{"formula": "K2AgVCl6", "sg": "C2/m", "xc": "r2SCAN+U+rVV10", "total magnetic moment per atom [μ_B/atom]": 0.00}